When Al3CoGa3NiPt2 in Pm, #6 is calculated with PBE, the mean distance from Ni to its 11 nearest neighbours is 2.631 Å and the mean distance from Co to its 11 nearest neighbours is 2.631 Å.